Simulation summary

* tetragonal Fe3 Pd12 W1 in P4/mmm, No. 123: r2SCAN magnitude of the spin contribution to the iron magnetic moment in the presence of SOC 3.63 μB
* monoclinic Cs2 Pb1 S2 in P2_1/c, No. 14: r2SCAN+rVV10 average Bader volume of Cs 39.5 Å³, average Bader volume of Pb 32.2 Å³, average Bader volume of S 37.9 Å³
* monoclinic Ba2 In2 Sn7 in C2/m, No. 12: r2SCAN ħω_p 2.62 eV, r.m.s. Fermi speed 4.80 ×10⁵ m/s, product of electrical resistivity ρ and carrier mean free path λ 37.6 ×10⁻¹⁶ Ω m², minimum unscreened plasma frequency 2.24 eV, highest plasma frequency ω_p in any direction 2.99 eV, ρλ along the most favorable axis 30.5 ×10⁻¹⁶ Ω m²
* monoclinic Br8 Ce1 Na2 Pb1 in P2/m, No. 10: r2SCAN+rVV10 number of electrons in occupied 6s states per Pb atom 2.0, centroid of the occupied Pb 6s PDOS (E_VBM = 0) -6.67 eV, number of electrons in occupied 6p states per Pb atom 1.3, number of electrons in occupied 5d states per Ce atom 2.0, number of electrons in occupied 4f states per Ce atom 1.0, centroid of the occupied Ce 4f PDOS (E_VBM = 0) -1.78 eV
* tetragonal Fe1 Ni1 Pd6 in P4/mmm, No. 123: r2SCAN cell volume per atom 14.2 Å³/atom
* tetragonal Be1 In2 Se4 in I-4, No. 82: r2SCAN+rVV10 principal EFG component V_zz at the Be site -0.027 ×10²¹ V/m², (V_xx − V_yy)/V_zz at the Be site 0.00, Be NQCC (absolute value) 0.035 MHz, highest zero-field quadrupole resonance frequency of the Be nuclei 0.017 MHz, principal EFG component V_zz at the Se site -20.9 ×10²¹ V/m², (V_xx − V_yy)/V_zz at the Se site 0.25
* monoclinic Al1 Pd4 Zn5 in C2/m, No. 12: r2SCAN unscreened Drude ħω_p 7.13 eV, smallest principal value of unscreened ħω_p 6.16 eV, lowest volume plasmon energy E_p 12.95 eV, localized surface plasmon resonance quality factor −ε_1/ε_2 at 633 nm 3.2, fraction of incident sunlight absorbed by an opaque specimen 23 %, T_vis of a 10 nm film 56 %
* triclinic C12H24Cl4CuN6O8S2 in P-1, No. 2: r2SCAN+rVV10 b-axis hole mass m_h,b 2.3 m₀
* Ca2InSn in Fm-3m: r2SCAN enthalpy of formation -0.62 eV per atom
* EuCdP2O7 in P-1: r2SCAN magnetic moment 0.63 μ_B/atom
* orthorhombic Br1 Cl1 S2 Sc2 in Pmm2, No. 25: r2SCAN+rVV10 effective mass of electrons in the layer plane 1.6 m₀, electron density-of-states effective mass 3.5 m₀, effective DOS N_c (T = 300 K) 1.6e+20 per cm³, gap to the next-higher conduction band 0.01 eV, hole effective mass 0.73 m₀, effective hole mass in the layer plane 0.49 m₀
* orthorhombic Ba2 Cu3 Er1 O7 in Pmmm, No. 47: r2SCAN bulk modulus B 127 GPa
* monoclinic Be1 Ca1 F5 Na1 in C2/c, No. 15: HSE06 calculated bandgap 8.88 eV
* cubic Fe4 Hf1 Mg1 in F-43m, No. 216: r2SCAN real permittivity ε′ at 633 nm -2.6, imaginary dielectric function ε_2(633 nm) 20
* tetragonal Ba1 In2 Ir4 Sn4 in I-42m, No. 121: r2SCAN hole effective mass m_h* in the (001) plane 0.66 m₀, hole effective mass along the c axis 0.56 m₀
* hexagonal Ag2 La1 Mg3 in P6/mmm, No. 191: r2SCAN reflectivity for light of wavelength 450 nm 55 %, reflectivity for light of wavelength 550 nm 62 %, reflectivity for light of wavelength 633 nm 72 %, reflectivity for light of wavelength 650 nm 71 %
* SrMnCuGe2 in I-4m2: r2SCAN normalized volume derivative of the magnetic moment, (V/M)(dM/dV) 0.42, K 72.1 GPa
* GaRuF6 in R-3: r2SCAN μ_0M_s 0.12 T
* orthorhombic Cu2 Mg1 Sr2 Zn1 in Ibam, No. 72: r2SCAN Mg NQCC (absolute value) 3.08 MHz, highest zero-field quadrupole resonance frequency of the Mg nuclei 0.910 MHz, principal EFG component V_zz at the Cu site 2.10 ×10²¹ V/m², (V_xx − V_yy)/V_zz at the Cu site 0.00, Cu NQCC (absolute value) 11.2 MHz, highest zero-field quadrupole resonance frequency of the Cu nuclei 5.60 MHz
* Ti(N3)Cl3 in P-1: r2SCAN+rVV10 effective electron mass at 15° to the [101] direction 6.3 m₀, effective electron mass at 6° to the [10−1] direction 12 m₀
* hexagonal Al2 Au1 Rh1 Ti2 in P-6m2, No. 187: r2SCAN max. atomic-sphere spin moment m_s 0.48 μB
* LaSc2Cu6 in P6/mmm: r2SCAN ratio of absorption cross-section to particle volume for a small sphere suspended in water at wavelengths of 400 to 700 nm 24 μm²/μm³, ratio of absorption cross-section to particle volume for a small sphere suspended in water at wavelengths of 700 to 1350 nm 3.9 μm²/μm³
* triclinic C14H11Br2Cu2N5 in P-1, No. 2: r2SCAN+rVV10 shifted to the HSE06 gap zero-frequency electronic refractive index 2.06, optical dielectric constant 4.24, real refractive index (589 nm) 2.07, birefringence in the long-wavelength limit 0.626, birefringence at 589 nm 0.577, lowest photon energy with direct absorption coefficient α_dir ≥ 1 μm⁻¹ 1.57 eV
* tetragonal Hf1 Ir1 Pd1 Zn1 in I-4m2, No. 119: r2SCAN shear modulus 74.2 GPa, tensile modulus 198 GPa, Poisson's coefficient ν 0.33, crystallographic density D_x 14.4 g/cc, K 197 GPa, universal elastic anisotropy index 0.92
* Ta12V in R-3m: r2SCAN number of electrons in occupied 5d states per Ta atom 4.0, band center ε_5d − E_F of occupied Ta states -1.73 eV, number of electrons in occupied 3d states per V atom 3.9, band center ε_3d − E_F of occupied V states -1.24 eV
* Mg2Pt3Cu2 in Cmmm: r2SCAN ρλ product along the least favorable axis 14.8 ×10⁻¹⁶ Ω m²
* chalcopyrite NaPN2 in I-42d, No. 122: r2SCAN shifted to the HSE06 gap n_o(589 nm) 1.95, refractive index at 589 nm for light polarized along c 1.92
* Li2SrPaF8 in I-4: r2SCAN energy above hull (E_hull) 0.0 meV per atom, cohesive energy (E_coh) 5.39 eV per atom, crystallographic density D_x 5.02 g/cc, spin-orbit-corrected formation energy per atom -3.859 eV per atom
* θ-copper dialuminide: r2SCAN PDOS(E_F) of copper 3d orbitals per eV per atom of Cu 0.091, PDOS(E_F) of aluminum 3p orbitals per eV per atom of Al 0.27
* trigonal Se4 Te2 W3 in P3m1, No. 156: r2SCAN+rVV10 calculated lowest direct bandgap including spin-orbit interaction 0.55 eV
* monoclinic Hf1 Sc6 Zr3 in P2_1/m, No. 11: r2SCAN principal EFG component V_zz at the Hf site -15.4 ×10²¹ V/m², (V_xx − V_yy)/V_zz at the Hf site 0.30, Hf NQCC (absolute value) 1258 MHz, highest zero-field quadrupole resonance frequency of the Hf nuclei 267 MHz
* cubic Ga1 Ni1 Rh2 in Fm-3m, No. 225: r2SCAN number of electrons in occupied 4p states per Ga atom 2.3, band center ε_4p − E_F of occupied Ga states -4.18 eV